Simulation summary

amorphous Si48N47H5 at 2.860 g/cm³
functional: r2SCAN+rVV10
remark: a learned potential made the glass
high-frequency dielectric constant ε$_∞$: 5.92
static dielectric constant (electronic + ionic): 10.2

amorphous Al71Na29 oxide
functional: r2SCAN+rVV10
remark: a learned potential made the glass
high-frequency dielectric constant ε$_∞$: 2.55
static dielectric constant (electronic + ionic): 7.48

amorphous Sb40S50Te10
functional: r2SCAN+rVV10
remark: a learned potential made the glass
high-frequency dielectric constant ε$_∞$: 9.59
static dielectric constant (electronic + ionic): 29.4

a-(Ga$_2$O$_3$)$_{0.95}$(In$_2$O$_3$)$_{0.05}$
functional: r2SCAN+rVV10
remark: a learned potential made the glass
high-frequency dielectric constant ε$_∞$: 3.63
static dielectric constant (electronic + ionic): 11.9

a-B$_{60}$C$_{17}$N$_{15}$H$_8$ (at.%, 2.468 g/cc)
functional: r2SCAN+rVV10
remark: a learned potential made the glass
high-frequency dielectric constant ε$_∞$: 8.98
static dielectric constant (electronic + ionic): 13.0

a-(Al$_2$O$_3$)$_{0.306}$(ZrO$_2$)$_{0.387}$(Ta$_2$O$_5$)$_{0.169}$(Nb$_2$O$_5$)$_{0.137}$
functional: r2SCAN+rVV10
remark: a learned potential made the glass
high-frequency dielectric constant ε$_∞$: 4.13
static dielectric constant (electronic + ionic): 17.1

a-(HfO$_2$)$_{0.883}$(Ta$_2$O$_5$)$_{0.117}$
functional: r2SCAN+rVV10
remark: a learned potential made the glass
high-frequency dielectric constant ε$_∞$: 4.37
static dielectric constant (electronic + ionic): 19.2

a-(HfO$_2$)$_{0.701}$(Ta$_2$O$_5$)$_{0.162}$(La$_2$O$_3$)$_{0.136}$
functional: r2SCAN+rVV10
remark: a learned potential made the glass
high-frequency dielectric constant ε$_∞$: 4.34
static dielectric constant (electronic + ionic): 21.0

a-(In$_2$O$_3$)$_{0.295}$(Ga$_2$O$_3$)$_{0.256}$(ZnO)$_{0.45}$
functional: r2SCAN+rVV10
remark: a learned potential made the glass
high-frequency dielectric constant ε$_∞$: 4.15
static dielectric constant (electronic + ionic): 14.9

amorphous Ge27Se26Te26S21
functional: r2SCAN+rVV10
remark: a learned potential made the glass
high-frequency dielectric constant ε$_∞$: 7.66
static dielectric constant (electronic + ionic): 11.9

a-Al$_{0.95}$Si$_{0.05}$O$_{1.053}$N$_{0.315}$
functional: r2SCAN+rVV10
remark: a learned potential made the glass
high-frequency dielectric constant ε$_∞$: 3.11
static dielectric constant (electronic + ionic): 9.06

a-(PbO)$_{0.1}$(TeO$_2$)$_{0.9}$
functional: r2SCAN+rVV10
remark: a learned potential made the glass
high-frequency dielectric constant ε$_∞$: 4.62
static dielectric constant (electronic + ionic): 25.6

a-(HfO$_2$)$_{0.38}$(BaO)$_{0.37}$(ZrO$_2$)$_{0.25}$
functional: r2SCAN+rVV10
remark: a learned potential made the glass
high-frequency dielectric constant ε$_∞$: 3.83
static dielectric constant (electronic + ionic): 17.5

amorphous La65Al35 oxide
functional: r2SCAN+rVV10
remark: a learned potential made the glass
high-frequency dielectric constant ε$_∞$: 3.78
static dielectric constant (electronic + ionic): 20.5

amorphous Zn63Al22W10Mg5 oxide
functional: r2SCAN+rVV10
remark: a learned potential made the glass
high-frequency dielectric constant ε$_∞$: 3.76
static dielectric constant (electronic + ionic): 13.3

a-Ge$_{25}$As$_{14}$Se$_{61}$
functional: r2SCAN+rVV10
remark: a learned potential made the glass
high-frequency dielectric constant ε$_∞$: 7.13
static dielectric constant (electronic + ionic): 10.2